DFT results

Crystal, System, Theory, Remark, Result
α-cristobalite SiO2(101) with 4.9 single silanols per nm², "etch step (*O)3Sn(OH) + HCl(g) → (*O)3SnCl + H2O(g) (HCl replacing OH; Sn in place of the reacting Si atom), 1.63 nm² cell", HSE06-D3(BJ)//r2SCAN+rVV10 with a ωB97M-V cluster correction, r2SCAN+rVV10 missed its lab check on barriers; a higher saddle may lie on the way; the saddle covers only a later part of the step; the saddle covers only part of the step, energy barrier for the back reaction from the adsorbed product complex 0.22 eV
O-vacancy defect near the interface of an amorphous Al₂O₃ film on amorphous In₃GaZn₂O₈, "2.2 Å into the amorphous Al2O3 from interface 1, total charge +2, reaction: H in the O vacancy + H on a nearby anion → the vacancy + H2", r²SCAN, one path at one site in one model; not checked against measurements, energy of the transition state relative to the final state 0.14 eV
host O atom near the interface of a-Al₂O₃ on a-InGaZn₄O₇, "6.4 Å into the amorphous InGaZn4O7 from interface 1, total charge +1, reaction: O-H → H on another O, sought towards the channel's middle", HSE06, one path at one site in one model; the products have a lower arrangement; not checked against measurements, energy of the transition state relative to the final state 0.39 eV; energy of the final state relative to the initial state 0.17 eV
"AlN(0001), with three F for every four top Al atoms", "etch step *AlF2 + HF(g) → *AlF2-F + H (on 1 N) (HF splitting its H-F bond), 1.00 nm² slab model", RPBE//r2SCAN+rVV10, not checked against measurements; other bonds change too; the polar slab has an unscreened field; the product isn't quite the equation's, "backward activation energy Ea,b 0.73 eV"
N dangling bond (backed by two Si) near the interface of nitrided SiO2 on Si0.75Ge0.25(110) strained to Si, "0.3 Å into the amorphous SiO2 from interface 2, total charge 0, reaction: N• + H2 → N-H + H", RPBE, "one path at one site in one model; the released atom ends up bonded, not free; not checked against measurements", energy of the transition state relative to the final state 1.70 eV
an O vacancy near the interface of amorphous HfO2 on amorphous InGaZn4O7, "2.9 Å into the amorphous InGaZn4O7 from interface 2, total charge 0, reaction: the O vacancy + H2 → 2 H on its cations", r²SCAN, one path at one site in one model; not checked against measurements, energy of the transition state relative to the final state 1.42 eV
"2×1-reconstructed Si(001), otherwise H-terminated", "reaction SiCl3* + H* → SiCl2* + HCl(g) (elimination from an adsorbed fragment; the group's Cl leaves with the other site's H) at neighbouring atoms of two dimers in one row (Si-SiCl3 and Si-H), lateral cell area of 2.36 nm²", rev-vdW-DF2//r2SCAN+rVV10, not checked against measurements; a lower path may exist; the path's product lies well above the lowest, "reverse barrier height with respect to the products in their adsorbed state -0.05 eV; max(Ej − Ei) over all states i and later states j of the reaction path, including the desorbed state 3.33 eV"
"SnO₂ (rutile, P4₂/mnm, clean (110) surface)", "ligand transfer O* + CCl4 → O-CCl3* + Cl*, which hands Cl to a top Sn atom (originally bonded to 5 O), A = 1.29 nm² per surface cell", r2SCAN+rVV10, not checked against measurements; other bonds change too; sensitive to the slab's thickness; the saddle covers only part of the step; the saddle may be that of another motion, activation barrier in the reverse direction 3.17 eV
a Si dangling bond (backed by three Si) near the interface of HfSiO4 on Si(001), "0.6 Å into the Si from interface 1, the upper (001) face of Si against HfSiO4, total charge 0, reaction: Si• + H2O → Si-OH + H", HSE06, "one path at one site in one model; the released atom ends up bonded, not free; an end point may not be fully relaxed; more than one step, with one saddle converged; the path dips below its end; the products have a lower arrangement; not checked against measurements", energy of the transition state relative to the final state 0.57 eV
aminated monoclinic HfO₂(001) with bridging NH₂ at 3.8 per nm² and bridging OH at 3.8 per nm², "etch step *Hf + *OH + HCl(g) → *Hf-Cl + H2O(g) (HCl turning OH into H2O), A = 1.06 nm² per surface cell", rev-vdW-DF2//r2SCAN+rVV10, "not checked against measurements; other bonds change too; the surface is metastable, as it has a lower form", energy barrier of the back reaction from the adsorbed products 1.05 eV; largest cumulative energy rise from any state to a later one on the reaction and desorption pathway 1.93 eV
O-vacancy defect near the Al₂O₃–In₀.₅Ga₀.₅As(001) (cation-terminated) interface, "5.8 Å into the amorphous Al2O3 from interface 1, the upper cation-terminated (001) face of In0.5Ga0.5As against Al2O3, total charge +1, reaction: H in the O vacancy → the vacancy + H on a nearby anion", HISS, one path at one site in one model; the products have a lower arrangement; not checked against measurements, energy of the transition state relative to the final state 0.20 eV; energy of the final state relative to the initial state 2.38 eV
O-vacancy defect near the interface of an amorphous HfO₂ film on amorphous SiO₂, "5.5 Å into the amorphous HfO2 from interface 1, total charge +1, reaction: H in the O vacancy → the vacancy + H on a nearby anion", HSE06, one path at one site in one model; the products have a lower arrangement; not checked against measurements, energy of the transition state relative to the final state 0.12 eV; energy of the final state relative to the initial state 2.73 eV
a Ga dangling bond (backed by three N) near the interface of Al2O3 on Al0.25Ga0.75N(0001), "0.9 Å into the Al0.25Ga0.75N from interface 1, the Ga face, (0001), of Al0.25Ga0.75N against Al2O3, total charge 0, reaction: Ga• + H2O → Ga-OH + H", LC-ωPBE, "one path at one site in one model; the released atom ends up bonded, not free; not checked against measurements", energy of the transition state relative to the final state 0.56 eV
fluorinated (10-10) facet of wurtzite-phase ZnO carrying 11.9 F per square nanometre, "ligand transfer F* + HBr → Br* + HF, which hands Br to a top Zn atom (originally bonded to 4 F and 1 O), A = 1.34 nm² per surface cell", HSE06-D3(BJ)//r2SCAN+rVV10, "r2SCAN+rVV10 missed its lab check on barriers; a higher saddle may lie on the way; the saddle covers only a later part of the step; the saddle covers only part of the step; the surface is metastable, as it has a lower form", energy barrier of the back reaction from the adsorbed products 0.73 eV
silicon dangling bond back-bonded to three silicon atoms near the interface of HfO₂ with Si(001), "0.7 Å into the Si from interface 2, the lower (001) face of Si against HfO2, total charge 0, reaction: Si• + H2O → Si-OH + H", HSE06, "one path at one site in one model; the released atom ends up bonded, not free; an end point may not be fully relaxed; more than one step, with one saddle converged; the path dips below its end; not checked against measurements", energy of the transition state relative to the final state 0.65 eV
Ge(111):Cl, "reaction SiH3(g) + Cl* → SiH3Cl(g) (abstraction by a radical) at a surface Ge atom, lateral cell area of 1.25 nm²", HSE06-D3(BJ)//r2SCAN+rVV10, r2SCAN+rVV10 missed its lab check on barriers; its electronic state is in doubt, "reverse barrier height with respect to the products in their adsorbed state 1.39 eV; max(Ej − Ei) over all states i and later states j of the reaction path, including the desorbed state 0.40 eV"
"O vacancy near the interface between amorphous Al₂O₃ and bixbyite In₂O₃(001), Al₂O₃ on top", "1.2 Å into the amorphous Al2O3 from interface 1, total charge 0, reaction: the O vacancy + H2 → 2 H on its cations", HISS, "one path at one site in one model; an end point may not be fully relaxed; more than one step, with one saddle converged; not checked against measurements", energy of the transition state relative to the final state 1.39 eV
4H-SiC(0001) slab with one OH adsorbed on each top-layer Si atom, "etch step (*C)3Si(OH) + HBr(g) → (*C)3SiBr + H2O(g) (HBr replacing OH), 0.98 nm² slab model", HSE06-D3(BJ)//r2SCAN+rVV10 with a ωB97M-V cluster correction, r2SCAN+rVV10 missed its lab check on barriers; a higher saddle may lie on the way; on the hexagonally stacked one of this polytype's two terraces; the saddle covers only a later part of the step; the saddle covers only part of the step; the saddle may be that of another motion, energy barrier for the back reaction from the adsorbed product complex 2.35 eV
SiO2 on Si(110), "Si dangling bond (backed by three Si, a centre of the Pb family) near the interface, 0.9 Å into the Si from interface 1, total charge 0, reaction: Si• + H2O → Si-OH + H", LC-ωPBE, "one path at one site in one model; the bonds that change differ from those named; the released atom ends up bonded, not free; not checked against measurements", energy of the transition state relative to the final state 1.15 eV
"dangling bond on an N atom bonded to two Si and one Ga, near Si₃N₄/polar-Al₀.₂₅Ga₀.₇₅N interfaces", "1.5 Å into the amorphous Si3N4 from interface 1, the metal face, (0001), of Al0.25Ga0.75N against Si3N4, total charge 0, reaction: N• + H2 → N-H + H", HISS, "one path at one site in one model; the bonds that change differ from those named; the released atom ends up bonded, not free; more than one step, with one saddle converged; not checked against measurements", energy of the transition state relative to the final state 2.85 eV
O-vacancy defect near the interface of an amorphous SiO₂ film on amorphous InGaZnO₄, "0.8 Å into the amorphous InGaZnO4 from interface 1, total charge +2, reaction: among the atoms of H in the O vacancy + H on a nearby anion, a step that breaks In-O, Zn-O, Zn-O, O-H and Si-H and forms Ga-O, In-O, Zn-O, O-H and Si-H", HISS, "one path at one site in one model; a more direct path may be much lower; an end point may not be fully relaxed; may include a change elsewhere in the stack; more than one step, with one saddle converged; not checked against measurements", energy of the transition state relative to the final state 1.05 eV
"clean Si0.75Ge0.25(001)-2×1, strained to the lattice of Si (−1.0%)", "reaction GeH4(g) → GeH3* + H* (dissociative adsorption; GeH3 goes to the Ge atom and H to the Si atom) at the two atoms of one dimer (bare Si and bare Ge), 2.36 nm² cell", HSE06-D3(BJ)//r2SCAN+rVV10, r2SCAN+rVV10 missed its lab check on barriers; one random arrangement of the alloy; other bonds change too; the product isn't quite the equation's, ΔE‡_rev 2.09 eV
bare TiN(100) surface, "etch step *NH2 + *NH → *N + NH3(g) (NH3 forming from NH2 and a neighbouring NH; once the site has reacted with 3 HCl), A = 1.16 nm² per surface cell", RPBE//r2SCAN+rVV10, not checked against measurements; a higher saddle may lie on the way; its electronic state is in doubt; the initial surface may have a lower form; the saddle covers only a later part of the step; the saddle covers only part of the step, energy barrier of the back reaction from the adsorbed products 1.63 eV
a regular In-O bond near the interface of amorphous Al2O3 on amorphous InGaZnO4, "3.3 Å into the amorphous InGaZnO4 from interface 2, total charge 0, reaction: In-O + HF → In-F + H-O", r2SCAN+rVV10, "one path at one site in one model; more than one step, with one saddle converged; not checked against measurements", energy of the transition state relative to the final state 0.75 eV
OH-covered amorphous Al₂O₃ (7.2 nm⁻²), "etch step *Al + *OH + HBr(g) → *Al-Br + H2O(g) (HBr turning OH into H2O), A = 1.11 nm² per surface cell", RPBE//r2SCAN+rVV10, "not checked against measurements; a higher saddle may lie on the way; a lower path may exist; one patch of a glass that a learned potential made; other bonds change too; the saddle covers only a later part of the step; the saddle covers only part of the step; the surface is metastable, as it has a lower form", energy barrier of the back reaction from the adsorbed products 0.25 eV
O-vacancy defect near the interface of an amorphous HfO₂ film on amorphous Al₂O₃, "0.9 Å into the amorphous HfO2 from interface 1, total charge +2, reaction: H in the O vacancy + H on a nearby anion → the vacancy + H2", HISS, one path at one site in one model; may include a change elsewhere in the stack; the products have a lower arrangement; not checked against measurements, energy of the transition state relative to the final state 0.53 eV; energy of the final state relative to the initial state 0.85 eV
"three-coordinated Si defect (2 × N, 1 × O neighbors) near the interface of Si(001) with Si₄O₅N₂", "4.1 Å into the amorphous Si4O5N2 from interface 1, total charge 0, reaction: Si-H → bare Si + H on a nearby anion", r²SCAN, "one path at one site in one model; an end point may not be fully relaxed; more than one step, with one saddle converged; not checked against measurements", energy of the transition state relative to the final state 1.30 eV
chlorine-passivated Si₀.₅Ge₀.₅(100)-2×1 surface with a single Cl bonded to every dimer atom, "etch step (*Ge)(*Si)(*SiCl)GeCl + HCl(g) → (*Ge)(*SiCl)GeCl2 + *SiH (HCl breaking the Ge-Si back bond), at the Ge that starts bonded to Cl at 2.16, Si at 2.41, Si at 2.47 and Ge at 2.44 Å, whose 2.41 Å bond breaks, 1.22 nm² cell", rev-vdW-DF2//r2SCAN+rVV10, r2SCAN+rVV10 missed its lab check on barriers; a higher saddle may lie on the way; a lower path may exist; one random arrangement of the alloy; other bonds change too; the product probably lies well above its usual form, "backward activation energy Ea,b 0.74 eV"
silicon dangling bond back-bonded to three silicon atoms near the interface of Al₂O₃ with Si(001), "0.5 Å into the Si from interface 2, the lower (001) face of Si against Al2O3, total charge 0, reaction: Si• + HF → Si-F + H", HISS, "one path at one site in one model; the released atom ends up bonded, not free; an end point may not be fully relaxed; more than one step, with one saddle converged; the path dips below its end; the products have a lower arrangement; not checked against measurements", energy of the transition state relative to the final state 0.73 eV
amorphous InGaZnO4 with 6.9 OH per nm², "reaction O-H* + O-Hf(NMe2)3* → (O)2Hf(NMe2)2* + HNMe2 (later ligand exchange; following O-H* + Hf(NMe2)4 → O-Hf(NMe2)3* + HNMe2; the grafted Hf is bonded to one O and one OH of the surface), 1.16 nm² cell", HSE06-D3(BJ)//r2SCAN+rVV10, r2SCAN+rVV10 missed its lab check on barriers; a lower path may exist; may be largely strain; one patch of a glass that a learned potential made; other bonds change too, "reverse barrier height with respect to the products in their adsorbed state 0.91 eV; max(Ej − Ei) over all states i and later states j of the reaction path, including the desorbed state 0.94 eV"
trivalent silicon defect (neighbors: 2 Ge + 1 Si) near the interface of Si-lattice-matched strained Si₀.₇₅Ge₀.₂₅(001) with a HfO₂-on-SiO₂ dielectric, "0.6 Å into the Si0.75Ge0.25 from interface 4, the lower (001) face of Si0.75Ge0.25 against SiO2, total charge 0, reaction: Si-H → bare Si + H on a nearby anion", HISS, one path at one site in one model; the products have a lower arrangement; the same calculation in HSE06 missed its lab check, energy of the transition state relative to the final state 0.41 eV; energy of the final state relative to the initial state 2.08 eV
"Si dangling bond with mixed back-bonding (two C, one N) near nitrided-SiO2-covered 4H-SiC(11-20)", "0.6 Å into the 4H-SiC from interface 2, total charge -1, reaction: Si-H → H in one of that atom's back bonds", r²SCAN, one path at one site in one model; the bonds that change differ from those named; the same calculation in HSE06 missed its lab check, energy of the transition state relative to the final state 0.27 eV